Calculated properties

The Liᵢ–Sn_Hf center in monoclinic hafnia (charge 0, spin 1/2, about C1 symmetry, nucleus: O with 2 Hf at 2.03 to 2.13 Å, 1 Sn at 2.14 Å and 1 Li at 2.22 Å, 2.14 Å from the atom with the most spin) was studied in r2SCAN on HSE06 geometries (remark: this charge is never the stable one), where its net spin on the atom (in its Voronoi cell) equals 0.066 electrons.
The Si_Ga–N_P center in zinc-blende gallium phosphide (charge 0, spin 1/2, about Cs symmetry, nucleus: Ga with 4 P at 2.36 to 2.38 Å, 7.37 Å from the atom with the most spin, mean of 2 alike) was studied in PBEsol on HSE06 geometries (remark: probably depends on the cell's size), where its net spin on the atom (in its Voronoi cell) equals 0.016 electrons.
N on O's site next to W on Hf's site in HfZrO4 (Pc) (polar orthorhombic phase, Hf and Zr in alternate (001) planes, charge 0, spin 1/2, on the O site with 2 Hf and 1 Zr at a mean 2.11 Å, about C1 symmetry, nucleus: W with 1 N at 1.77 Å and 5 O at 1.99 to 2.30 Å, part of the defect and with the most spin) was studied in DD-PBE0 on HSE06 geometries, where its net spin on the atom (in its Voronoi cell) equals 0.790 electrons.
The Ti_Si–P_Si center in beta-silicon nitride (P6₃/m) (charge -2, spin 1/2, about C1 symmetry, nucleus: Si with 4 N at 1.67 to 1.77 Å, 2.96 Å from the atom with the most spin) was studied in HSE06, where its net spin on the atom (in its Voronoi cell) equals 0.005 electrons, its net s spin on the atom (in its PAW sphere) equals 0.002 electrons, its net p spin on the atom (in its PAW sphere) equals 0.002 electrons and its net d spin on the atom (in its PAW sphere) equals 0.001 electrons.
Within PBEsol on HSE06 geometries, the point defect Al_Si in zircon (ZrSiO₄) (charge 0, spin 1/2, about Cs symmetry, nucleus: Zr with 8 O at 2.07 to 2.30 Å, 2.22 Å from the atom with the most spin) (remark: a lower, rearranged state exists) is found to have a net spin on the atom (in its Voronoi cell) of -0.009 electrons.
Within PBEsol on HSE06 geometries, the Ti_Si–Si_C center in 4H-silicon carbide (P6₃mc) (4H polytype, charge +3, spin 1/2, on the quasi-cubic site of C and the quasi-cubic site of Si, about Cs symmetry, nucleus: Ti with 2 Si at 2.25 to 2.29 Å and 4 C at 2.33 to 2.63 Å, part of the defect and with the most spin) (remark: the ground state is unsure) is found to have a net spin on the atom (in its Voronoi cell) of 0.522 electrons.
Within DD-PBE0 on HSE06 geometries, the Sr_La–N_O center in hexagonal lanthana (charge +3, spin 1/2, on the O site with 4 La at a mean 2.39 Å, about C1 symmetry, nucleus: La with 6 O at 2.36 to 2.60 Å and 1 N at 2.68 Å, 2.68 Å from the atom with the most spin, mean of 2 alike) is found to have a net spin on the atom (in its Voronoi cell) of 0.002 electrons.
Within PBEsol on HSE06 geometries, the point defect Mn_Hf in hafnium silicate (HfSiO₄) (I4₁/amd) (charge 0, spin 3/2, about C2v symmetry, nucleus: Mn with 6 O at 1.91 to 2.11 Å, part of the defect and with the most spin) is found to have a net spin on the atom (in its Voronoi cell) of 2.826 electrons.